Calculated properties

| Compound | Case | Functional | Remark | Log10 of the rate constant in cm³ molecule⁻¹ s⁻¹ (100 °C, high-pressure limit) | Log10 of the rate constant in cm³ molecule⁻¹ s⁻¹ (200 °C, high-pressure limit) | Log10 of the rate constant in cm³ molecule⁻¹ s⁻¹ (300 °C, high-pressure limit) | Log10 of the rate constant in cm³ molecule⁻¹ s⁻¹ (400 °C, high-pressure limit) |
|---|---|---|---|---|---|---|---|
| gas-phase reaction RuO4 + SiH3OH → RuO3(OSiH3)(OH) | second reactant: a molecular model of a lone silanol, in its smallest model; surface modeled: silica | transition-state theory with Eckart tunneling on ωB97M-V//ωB97X-D3(BJ) | not checked against measurements | -30.7 | -27.2 | -24.9 | -23.2 |
| bimolecular oxidative-addition reaction between RhCl(PF3)2(g) and CH3CH2I(g) producing Rh(C2H5)ClI(PF3)2(g) | - | transition-state theory with Eckart tunneling on PW6B95-D3(BJ)//ωB97X-D3(BJ) | the same calculation in ωB97M-V missed its lab check on rates; may be far slower at low pressure; backside and radical paths weren't searched | -15.1 | -15.2 | -15.2 | -15.2 |
| gas-phase reaction Al(CH3)3 + HOSiH2OSiH2OH → Al(OSiH2OSiH2OH)(CH3)2 + CH4 | second reactant: a molecular model of a pair of neighbouring silanols; surface modeled: silica | transition-state theory with Eckart tunneling on r2SCAN-D4//ωB97X-D3(BJ) | not checked against measurements; a proton relay through the neighboring OH wasn't searched, and can be far lower; overstated, as the saddle lies below the reactants | -10.8 | -11.8 | -12.4 | -12.9 |
| protolytic elimination of HF from MoOF4 + HI to form MoOF3I in the gas phase | - | transition-state theory with Eckart tunneling on ωB97M-V//ωB97X-D3(BJ) | this method missed its lab check on rates; part of the path wasn't followed, so the barrier may be higher | -21.8 | -20.0 | -18.7 | -17.8 |
| gas-phase abstraction Ir(EtCp)(cod) + H → Ir(cyclo[C(CHCH3)CHCHCHCH])(cod) + H2 | cod: 1,5-cyclooctadiene | transition-state theory with Eckart tunneling on PBE0-D3(BJ)//ωB97X-D3(BJ) | not checked against measurements | -11.3 | -11.2 | -11.1 | -11.0 |
| gas-phase ligand exchange Pt(MeCp)(CH3)3 + SiH3N(CH3)2 → Pt(N(CH3)2)(MeCp)(CH3)2 + SiH3CH3 | - | transition-state theory with Eckart tunneling on ωB97M-V//ωB97X-D3(BJ) | not checked against measurements | -43.7 | -38.2 | -34.6 | -32.0 |
| gas-phase reaction Hf(CH3)2Cp2 + cyclo[OSiH2OSiH2] → Hf(OSiH2OSiH2CH3)(CH3)Cp2 | second reactant: a molecular model of a siloxane ring of two Si; surface modeled: silica | transition-state theory with Eckart tunneling on ωB97M-V//ωB97X-D3(BJ) | not checked against measurements; overstated, as the saddle lies below the reactants | -17.3 | -17.1 | -17.0 | -16.9 |
| the gas-phase oxidative addition Mo(CO)5 + CH3OH → MoH(CH3O)(CO)5 | - | transition-state theory with Eckart tunneling on PW6B95-D3(BJ)//ωB97X-D3(BJ) | the same calculation in ωB97M-V missed its lab check on rates; may be far slower at low pressure | -28.7 | -25.6 | -23.5 | -22.0 |
| bimolecular oxidative-addition reaction between Pt(CH2CHCH2)2(g) and HI(g) producing PtH(CH2CHCH2)2I(g) | - | transition-state theory with Eckart tunneling on CCSD(T)//ωB97X-D3(BJ) | the same calculation in ωB97M-V missed its lab check on rates; may be far slower at low pressure; its basis overbinds saddles with such heavy atoms, so the barrier is probably too low | -15.9 | -15.3 | -14.9 | -14.7 |
| protolytic elimination of HCl from SiH2Cl2 + CH3OH to form SiH2ClOCH3 in the gas phase | - | transition-state theory with Eckart tunneling on PBE0-D3(BJ)//ωB97X-D3(BJ) | the same calculation in ωB97M-V missed its lab check on rates; part of the path wasn't followed, so the barrier may be higher | -19.2 | -18.2 | -17.4 | -16.9 |
| gas-phase abstraction Ru(PhEt)(chd) + CH3 → Ru(cyclo[CH2CHCHCHCHCH])(PhEt) + CH4 | PhEt: ethylbenzene, chd: 1,3-cyclohexadiene | transition-state theory with Eckart tunneling on PW6B95-D3(BJ)//ωB97X-D3(BJ) | not checked against measurements | -16.3 | -15.8 | -15.4 | -15.1 |
| protolytic elimination of H2 from SiH2I2 + HCOOH to form SiHI2OCHO in the gas phase | - | transition-state theory with Eckart tunneling on ωB97M-V//ωB97X-D3(BJ) | this method missed its lab check on rates | -27.7 | -25.1 | -23.3 | -22.1 |
| MoF6 + AlCl3 → MoClF5 + AlCl2F (gas-phase ligand exchange) | - | transition-state theory with Eckart tunneling on ωB97M-V//ωB97X-D3(BJ) (ωB97X-V for some structures) | not checked against measurements; overstated, as the saddle lies below the reactants | -14.5 | -14.4 | -14.4 | -14.3 |
| SiCl4 + Si2H6 → SiH3SiCl3 + SiH3Cl (silylation, gas phase) | - | transition-state theory with Eckart tunneling on CCSD(T)//ωB97X-D3(BJ) | not checked against measurements | -53.8 | -45.4 | -39.9 | -36.0 |
| bimolecular oxidative-addition reaction between Ir(CH2CHCH2)(CO)2(g) and HCl(g) producing IrH(CH2CHCH2)Cl(CO)2(g) | - | transition-state theory with Eckart tunneling on PW6B95-D3(BJ)//ωB97X-D3(BJ) | the same calculation in ωB97M-V missed its lab check on rates; may be far slower at low pressure | -19.6 | -18.3 | -17.3 | -16.7 |
| the gas-phase protolysis Zn(C2H5)2 + HN(CH3)2 → Zn(N(CH3)2)(C2H5) + C2H6 | - | transition-state theory with Eckart tunneling on PBE0-D3(BJ)//ωB97X-D3(BJ) | the same calculation in ωB97M-V missed its lab check on rates | -25.4 | -23.3 | -21.8 | -20.8 |
| gas-phase reaction Al(CH3CH(CH3)O)(CH3)2 + Si(O)(OSiH3)3 → Al(CH3CH(CH2)O)(CH3)2 + Si(OH)(OSiH3)3 | second reactant: a molecular model of a non-bridging oxygen, which is an Si-O radical; surface modeled: silica | transition-state theory with Eckart tunneling on PW6B95-D3(BJ)//ωB97X-D3(BJ) | not checked against measurements; in ωB97M-V at 300 °C it's limited by collisions, so only an upper bound; the pair has a much lower bound form, so the molecule may stay on the site instead; overstated, as the saddle lies below the reactants; the pair may be trapped as a complex | -9.6 | -9.5 | -9.5 | -9.5 |
| the gas-phase silylation WCl5 + SiH2Cl2 → W(SiHCl2)Cl4 + HCl | - | transition-state theory with Eckart tunneling on PW6B95-D3(BJ)//ωB97X-D3(BJ) | not checked against measurements; strong spin-orbit coupling is left out | -31.1 | -27.6 | -25.3 | -23.7 |
| gas-phase reaction CH3C(O)OH + Si(NH2)(OSiH3)3 → NH3 + Si(OSiH3)3(OC(O)(CH3)) | second reactant: a molecular model of an amino group on oxide; surface modeled: silicon oxynitride | transition-state theory with Eckart tunneling on ωB97M-V//ωB97X-D3(BJ) | not checked against measurements; overstated, as the saddle lies below the reactants | -15.8 | -16.1 | -16.2 | -16.3 |
| gas-phase abstraction Ni(tmeda)Cl2 + H → Ni(CH3N(CH2)CH2CH2N(CH3)CH3)Cl2 + H2 | tmeda: tetramethylethylenediamine | transition-state theory with Eckart tunneling on r2SCAN-D4//ωB97X-D3(BJ) | not checked against measurements; spin-contaminated | -10.3 | -10.5 | -10.7 | -10.8 |
| gas-phase addition Ta((CH3)3CN)(N(CH3)2)3 + H2 → TaH((CH3)3CNH)(N(CH3)2)3 | - | transition-state theory with Eckart tunneling on ωB97M-V//ωB97X-D3(BJ) | not checked against measurements; may be far slower at low pressure | -27.5 | -24.3 | -22.1 | -20.6 |
| the gas-phase ligand exchange WOF4 + AlH3 → WH(O)F3 + AlH2F | - | transition-state theory with Eckart tunneling on CCSD(T)//ωB97X-D3(BJ) | not checked against measurements; in ωB97M-V at 300 °C it's limited by collisions, so only an upper bound; overstated, as the saddle lies below the reactants; its basis overbinds saddles with such heavy atoms, so the barrier is probably too low | -9.4 | -9.3 | -9.3 | -9.2 |
| gas-phase reaction WCl5 + cyclo[NHSiH2NHSiH2] → W(cyclo[NSiH2NHSiH2])Cl4 + HCl | second reactant: a molecular model of a silazane ring of two Si; surface modeled: silicon nitride | transition-state theory with Eckart tunneling on PBE0-D3(BJ)//ωB97X-D3(BJ) | not checked against measurements; a structure keeps a stray imaginary mode; overstated, as the saddle lies below the reactants; strong spin-orbit coupling is left out | -12.3 | -12.9 | -13.2 | -13.4 |
| gas-phase ligand exchange between SiH3N(CH3)2 and Zn(C2H5)2 to give SiH2(CH2CH3)(N(CH3)2) and ZnH(C2H5) | - | transition-state theory with Eckart tunneling on PW6B95-D3(BJ)//ωB97X-D3(BJ) | not checked against measurements | -27.9 | -25.5 | -23.9 | -22.8 |